Simulation summary

HfO2 in Pca21, polar orthorhombic structure, axes b < c < a, in shear on (001) along [100], other stresses relaxed
functional: r2SCAN
relative volume change at 1.4% shear strain: 0.0 %
relative volume change at 3.5% shear strain: 0.2 %
relative volume change at 5.2% shear strain: 0.4 %
relative volume change at 6.1% shear strain: 0.5 %
relative volume change at 7% shear strain: 0.8 %
relative volume change at 7.4% shear strain: 0.9 %

indium phosphide (InP) in F-43m, ordered alloy with Cd substituting for 1 of 8 In atoms, charge-neutral In7CdP8 cell with F-43m symmetry, sheared on the (111) plane in the [11-2] direction, remaining stresses relaxed to zero
functional: r2SCAN
relative volume change at 1.4% shear strain: 0.0 %
relative volume change at 3.5% shear strain: 0.0 %
relative volume change at 7% shear strain: -0.2 %
relative volume change at 10.5% shear strain: -0.4 %
relative volume change at 14% shear strain: -0.7 %
relative volume change at 17.5% shear strain: -1.0 %

Si3N4 in P31c, α-Si3N4-type, (0001)[11-20] shear, other stresses relaxed
functional: r2SCAN
remark: the indices depend on the axes' setting, which may be turned 180° about c from the usual one
relative volume change at 1.4% shear strain: 0.0 %
relative volume change at 3.5% shear strain: 0.0 %
relative volume change at 7% shear strain: -0.1 %
relative volume change at 10.5% shear strain: -0.3 %
relative volume change at 14% shear strain: -0.5 %
relative volume change at 17.5% shear strain: -0.8 %

tungsten silicide (W5Si3) in I4/mcm, structure type W5Si3, tensile axis ∥ [001], other σij = 0
functional: r2SCAN
remark: past the first instability in r2SCAN
volume change at 7.5% tensile strain: 3.8 %
volume change at 10% tensile strain: 5.2 %
volume change at 12.5% tensile strain: 6.5 %
volume change at 15% tensile strain: 7.7 %
volume change at 17.5% tensile strain: 9.2 %
volume change at 20% tensile strain: 10.6 %

Ru in Fm-3m, in biaxial tension in (111), equal strains in the plane, free along its normal
functional: r2SCAN
remark: run without spin, though a magnetic state lies lower at the highest stress; past the first instability in r2SCAN
change in volume when biaxially strained by 15%: 21.5 %
change in volume when biaxially strained by 16%: 22.1 %

Ag in Fm-3m, in tension along [100], other stresses relaxed
functional: r2SCAN
remark: past the first instability in r2SCAN
volume change at 12.5% tensile strain: 3.9 %
volume change at 15% tensile strain: 5.0 %
volume change at 17.5% tensile strain: 6.3 %
volume change at 20% tensile strain: 7.7 %
volume change at 22.5% tensile strain: 9.3 %
volume change at 25% tensile strain: 10.9 %

AlN in F-43m, in tension along [110], other stresses relaxed
functional: r2SCAN
volume change at 1% tensile strain: 0.6 %
volume change at 2.5% tensile strain: 1.3 %
volume change at 5% tensile strain: 2.3 %
volume change at 7.5% tensile strain: 3.2 %
volume change at 10% tensile strain: 3.7 %
volume change at 12.5% tensile strain: 3.9 %

intermetallic PtAl2 in Fm-3m, CaF2 prototype, tensile axis ∥ [221], all other σij = 0
functional: r2SCAN
remark: past the first instability in r2SCAN
volume change at 25% tensile strain: 6.0 %
volume change at 27.5% tensile strain: 7.5 %
volume change at 30% tensile strain: 9.0 %
volume change at 32.5% tensile strain: 10.8 %